{"compound": "CsHTe", "space_group": "P21/m", "method": "r²SCAN", "lowest zone-centre optic mode frequency (negative when imaginary) [cm-1]": 17.58, "relative permittivity εr (electronic contribution, averaged over directions)": 3.084, "polarization-averaged long-wavelength refractive index": 1.756}
{"compound": "Lu2In", "space_group": "P63/mmc", "system": "cell parameters taken from Y2In", "method": "SevenNet-l3i5 (machine-learned potential)", "lowest zone-centre optic mode frequency (negative when imaginary) [cm-1]": 32.16}
{"compound": "Li2AgAuSnS4", "space_group": "I222", "method": "PBEsol", "lowest zone-centre optic mode frequency (negative when imaginary) [cm-1]": -44.92}
{"compound": "dizirconium silicide (Zr2Si)", "space_group": "I4/mcm", "system": "ε_biax = +1.6% in the (001) plane, all other strains zero", "method": "PBEsol", "lowest zone-centre optic mode frequency (negative when imaginary) [cm-1]": 141.7}
{"compound": "NaCuC2", "space_group": "P4/mmm", "system": "uniaxial [100] strain of -0.5%", "method": "r²SCAN", "lowest zone-centre optic mode frequency (negative when imaginary) [cm-1]": 98.84}
{"compound": "C49 titanium disilicide", "method": "HSEsol", "lowest zone-centre optic mode frequency (negative when imaginary) [cm-1]": 205.7}
{"compound": "Rh3Ir", "space_group": "Pm-3m", "method": "GAM", "lowest zone-centre optic mode frequency (negative when imaginary) [cm-1]": 170.0}
{"compound": "Fr5CuO2Te", "space_group": "P4/mmm", "system": "-1% biaxial strain in the (110) plane", "method": "HISS", "lowest zone-centre optic mode frequency (negative when imaginary) [cm-1]": 26.28}
{"compound": "Ag3TiF7", "space_group": "R3m", "system": "uniaxial [11-20] strain of -1%", "method": "PBEsol", "lowest zone-centre optic mode frequency (negative when imaginary) [cm-1]": 44.88, "relative permittivity εr (electronic contribution, averaged over directions)": 3.970, "polarization-averaged long-wavelength refractive index": 1.992}
{"compound": "ordered AlP0.5Sb0.5", "space_group": "Pmc21", "system": "uniaxial [001] strain of -1.2%", "method": "PBEsol", "lowest zone-centre optic mode frequency (negative when imaginary) [cm-1]": 48.91}
{"compound": "V4NiPd", "space_group": "Cmmm", "system": "biaxial ε∥ = +3%, (001) plane", "method": "PBEsol", "lowest zone-centre optic mode frequency (negative when imaginary) [cm-1]": 63.00}
{"compound": "Mg3MoP4", "space_group": "Pmn21", "system": "uniaxial [100] strain of -1%", "method": "HSE06", "lowest zone-centre optic mode frequency (negative when imaginary) [cm-1]": 57.69}
{"compound": "TaAu5", "space_group": "C2/m", "system": "-1.5% biaxial strain in the (001) plane", "method": "CHGNet 0.3.0 (machine-learned potential)", "remark": "doubtful: it relaxed to a cell whose proportions differ from the given one's by over 8%", "lowest zone-centre optic mode frequency (negative when imaginary) [cm-1]": 26.82}
{"compound": "sulfur(VI) oxide (SO3)", "space_group": "P21/c", "method": "r2SCAN+D3(BJ)", "lowest zone-centre optic mode frequency (negative when imaginary) [cm-1]": 47.53}
{"compound": "RuCu3Al4", "space_group": "P4/mmm", "method": "MACE-MPA-0 (machine-learned potential)", "lowest zone-centre optic mode frequency (negative when imaginary) [cm-1]": 85.70}
{"compound": "MgTe", "space_group": "R3m", "system": "-0.5% biaxial strain in the (0001) plane", "method": "r²SCAN", "lowest zone-centre optic mode frequency (negative when imaginary) [cm-1]": 37.03, "directionally averaged lattice thermal conductivity κL at 300 K [W/m·K]": 13.67, "lattice contribution to the thermal conductivity normal to the c axis at 300 K [W/m·K]": 13.61, "c-axis component of the lattice thermal conductivity tensor at 300 K [W/m·K]": 13.79, "average κL at 300 K (isotopically pure) [W/m·K]": 14.40}